Simulation summary

calcium rhodium titanium oxide Ca2RhTiO6 [P21/c] | HSE06 | calculated band gap: 1.08 eV
Th3CmO8 [R-3m] | r2SCAN | width of hyperbolic range: 0.20 eV | mean interband ε2 from 800 to 2500 nm: 0.60
V3PdAu intermetallic [I4mm] | r2SCAN (remark: metallic, and in good metals electrons carry most of the heat) | bulk over shear modulus: 3.04 | longitudinal sound speed: 4.64 km/s | transverse sound speed: 2.22 km/s | mean sound speed: 2.49 km/s | Debye temperature: 304 K | minimum lattice thermal conductivity: 0.85 W/(m K)
CsPaTeO6 [Imma] | r2SCAN | mean Bader basin volume (Cs): 39.8 Å³ | mean Bader basin volume (Pa): 15.7 Å³ | mean Bader basin volume (Te): 8.4 Å³ | mean Bader basin volume (O): 16.0 Å³
Bi6WO12 [R-3] | r2SCAN | electron effective mass: 1.20 electron masses
barium magnesium iridium oxide BaMgIrO6 [P312] | HSE06 | calculated least direct gap: 1.27 eV
CaCr2Al10 intermetallic [P4/nmm] | r2SCAN | shear modulus: 61.5 GPa | Young's modulus: 148 GPa | Poisson ratio: 0.20 | density: 3.18 g/cm³ | hydrostatic bulk modulus: 83.6 GPa | universal anisotropy index: 0.04
Ga2CrSbO8 [Cmmm] | r2SCAN+U | hole mass (along b): 1.6 m_e | hole mass (along a): 2.0 m_e | hole mass (along c): 2.1 m_e